DFT results

At the r2SCAN+rVV10 level, the reaction SiH3(NiPr2) → SiH2(NiPr2)* + H* (SiH3(NiPr2) = (diisopropylamino)silane) at a full inhibitor layer of aniline (bound by aniline → C6H6N* + ½ H2; 1.9 per nm²) on bare (0001) face of ruthenium (1.57 nm² cell) shows a reacting Si-H distance at the transition state of 2.22 Å, a reacting Si-Ru distance at the transition state of 2.41 Å and a reacting H-Ru distance at the transition state of 1.64 Å.
At the r2SCAN+rVV10 level, the reaction SiH2(NEt2)2 → SiH(NEt2)2* + H* (SiH2(NEt2)2 = bis(diethylamino)silane) at a full inhibitor layer of butanethiol (bound by BuSH → C4H9* + S* + ½ H2; 2.7 per nm²), less one molecule per cell, on bare (110) face of tungsten (1.48 nm² cell) (remark: an unconfirmed saddle) shows a reacting Si-H distance at the transition state of 2.03 Å, a reacting Si-W distance at the transition state of 2.49 Å and a reacting H-W distance at the transition state of 1.79 Å.